First-principles data

With DFT-LDA, we obtain for MgScTiCSn (space group Pmmm) (+2.25% strain along [010], no Poisson relaxation) a density of states within about 0.2 eV of the Fermi level of 0.593 states/eV per atom, an energy relative to the unstrained cell of 4.962 meV/atom and a uniaxial stress, positive in tension of 4.160 GPa. With HISS, we obtain for AgCu3 (space group I4/mmm) a density of states within about 0.2 eV of the Fermi level of 0.218 states/eV per atom and a mean Fermi velocity of 14.66 10⁵ m/s.